Within r2SCAN+U, Mg8Mn3O11 [#166] is found to have a bulk over shear modulus of 1.49, a longitudinal sound speed of 8.67 km/s, a transverse sound speed of 5.16 km/s, a mean sound speed of 5.71 km/s, a Debye temperature of 796 K and a minimum lattice thermal conductivity of 2.3 W/(m K). Hf3Ga5 [#63] was studied in DFT-r2SCAN, where its plasma frequency equals 3.31 eV, its rms Fermi velocity equals 4.59 ×10⁵ m/s, its resistivity times mean free path equals 22.0 ×10⁻¹⁶ Ω m², its lowest plasma frequency equals 3.16 eV, its highest plasma frequency equals 3.58 eV and its resistivity times mean free path along best axis equals 19.7 ×10⁻¹⁶ Ω m². Within DFT-r2SCAN, Y2Ni2Sn3 [#63] is found to have an energy of formation of -0.58 eV/atom. VFeNiRu [#47] was studied in DFT-r2SCAN, where its plasma frequency equals 4.93 eV, its rms Fermi velocity equals 4.16 ×10⁵ m/s, its resistivity times mean free path equals 9.05 ×10⁻¹⁶ Ω m², its lowest plasma frequency equals 4.64 eV, its highest plasma frequency equals 5.43 eV and its resistivity times mean free path along best axis equals 6.88 ×10⁻¹⁶ Ω m². Within DFT-r2SCAN, Sc4ZnS2 [#63] is found to have a unscreened plasma energy of free electrons of 2.59 eV, a least unscreened plasma energy over polarisations of 1.92 eV, a lowest plasmon of 12.82 eV, a plasmonic quality −ε1/ε2 at 633 nm of 0.07, a sunlight absorbed by an opaque piece of 50 % and a daylight through a 10 nm film of 38 %. Within DFT-r2SCAN, Ca3NiPd2Pt6 [#166] is found to have a nearest neighbours (Ni–Pt) of 2.56 Å, a nearest neighbours (Pd–Pt) of 2.72 Å, a nearest neighbours (Ca–Pt) of 3.02 Å and a nearest neighbours (Ca–Pd) of 3.09 Å. Within DFT-r2SCAN, Hf5Cu3 [#123] is found to have an elastic constant (C11) of 203 GPa, an elastic constant (C12) of 72.9 GPa, an elastic constant (C13) of 103 GPa, an elastic constant (C33) of 173 GPa, an elastic constant (C44) of 67.0 GPa and an elastic constant (C66) of 51.8 GPa. ErAlTeO6 [#163] was studied in r2SCAN shifted to the HSE06 gap, where its refractive index at 589 nm (across c) equals 1.86 and its refractive index at 589 nm (along c) equals 1.82. Sr2AgZnN [#11] was studied in DFT-r2SCAN, where its absorption of a small sphere in water (400 to 700 nm) equals 28 μm²/μm³ and its absorption of a small sphere in water (700 to 1350 nm) equals 13 μm²/μm³. Within r2SCAN+U, Mn2Fe3W(PO4)6 [#146] is found to have a shear modulus of 56.0 GPa, a Young's modulus of 148 GPa, a Poisson ratio of 0.32, a density of 3.81 g/cm³, a hydrostatic bulk modulus of 138 GPa and a universal anisotropy index of 0.13. Ti8Al4CO3 [P-3m1] was studied in DFT-r2SCAN, where its mean Bader basin volume (Ti) equals 10.9 Å³, its mean Bader basin volume (Al) equals 20.0 Å³, its mean Bader basin volume (C) equals 12.0 Å³ and its mean Bader basin volume (O) equals 10.3 Å³. BaSr(CN2)Cl2 [#8] was studied in DFT-r2SCAN, where its volume equals 23.1 Å³/atom. Within DFT-r2SCAN, ScMgIn [#156] is found to have a colour CIELAB (L*) of 79, a colour CIELAB (a*) of -2, a colour CIELAB (b*) of 1 and a colour CIELAB (C*) of 2. Within DFT-r2SCAN, the 151Eu Mössbauer spectrum of EuBS3O12 [#15] is found to have an isomer shift against EuF3 (Eu) of 0.1 mm/s. Sc2PtAuGa4 [#38] was studied in DFT-r2SCAN, where its reflectance (450 nm) equals 53 %, its reflectance (550 nm) equals 54 %, its reflectance (633 nm) equals 55 % and its reflectance (650 nm) equals 54 %. Within r2SCAN+U+rVV10, YMnCl6 [#5] is found to have a mean Bader basin volume (Y) of 13.9 Å³, a mean Bader basin volume (Mn) of 9.5 Å³ and a mean Bader basin volume (Cl) of 30.8 Å³.